formula & symmetry & case & theory & remark & result \\
\hline
SrCaPt & Pnma & wavelength: 633, thickness: 10 & PBEsol, for the best-conducting or the mean polarisation & above a zero of ε1 at 0.37 eV that is too damped to count & Epl of the lowest plasmon mode (best-conducting or average polarization) 8.44 eV \\
orthorhombic Si2O3F2 & Fdd2, No. 43 & - & HSE06 & - & theoretical E_gap 8.0 eV \\
Ac3ZrBi2Sb3 & P63/mcm & - & r2SCAN+rVV10 & - & mass density 9.07 g/cm^3; signed distance to the hull of all other phases (positive above) -29 meV atom⁻¹; cohesive energy 4.61 eV per atom; density of states at the Fermi energy 0.33 per eV per atom \\
CsSnBrCl2 & P21/c & - & r2SCAN+rVV10 & - & net magnetic moment μ 0.0 μ_B/atom \\
orthorhombic CdIBr & Pmc21, No. 26 & - & HSE06+D3 & - & net magnetic moment μ 0.0 μ_B/atom \\
hexagonal CsAgTe & P63/mmc, No. 194 & - & r2SCAN+rVV10 & - & net magnetic moment μ 0.0 μ_B/atom \\
hexagonal La2ThBe3Si3 & P63/mcm, No. 193 & - & r2SCAN+rVV10 & - & V/N 20 A^3/atom \\
rhombohedral In2CrVO6 & R3, No. 146 & - & r2SCAN+U & - & E_f -2.1 eV per atom \\